DFT results

1. α-cristobalite SiO2(101) with 4.9 single silanols per nm², band of the skeletal bend at C bonded to O and Ru (mixed with the symmetric Ru-C stretch of C bonded to O and Ru; skeletal bend at Ru bonded to six C and O; the 2nd highest in wavenumber of 3 such; one mode per cell) at the reacting site after the step Ru(chd)(CO)3 → Ru(chd)(CO)2* + CO (chd = 1,3-cyclohexadiene), 1.6 nm² cell: r²SCAN+rVV10 (remark: the product may have lower forms) share of the named motion in the band 39 %
2. amorphous indium gallium zinc oxide with an atomic ratio of In:Ga:Zn = 4:1:1, O atom (bonded to 3 In at 2.03 to 2.13 Å) (the lower in coupling of 2 such), defect-free quenched configuration #7: r²SCAN (remark: such values missed their lab check; a learned potential made the glass) quadrupole coupling C_Q of ¹⁷O 5.30 MHz, field-gradient asymmetry η 0.50
3. amorphous-phase In₂O₃, O atom (neighbours In at 2.08 Å (which has 5 O), In at 2.20 Å (6 O), In at 2.29 Å (5 O), In at 2.45 Å (6 O); 2.32 Å from the defect) at an O vacancy (charge +2; the missing O was bonded to 4 In; nearest metals In at 2.5 Å, In at 2.5 Å, In at 2.5 Å, In at 2.7 Å and In at 3.5 Å): HSE06 on r²SCAN geometries (remark: such values missed their lab check; a learned potential made the glass) quadrupole coupling C_Q of ¹⁷O 4.19 MHz, field-gradient asymmetry η 0.27
4. rutile GeO₂ (P42/mnm) with Mo at 6.25% of the Ge positions and a dopant density of 2.2 × 10²¹ /cm³, neutral dopants on a regular lattice, r2SCAN cell of the dopant-free crystal, SOC off: LAK on r²SCAN geometries (remark: not checked against measurements) magnetic moment per dopant 2 μB, magnetic moment on Mo 1.69 μB, magnetic moment on Mo's neighbors 0.05 μB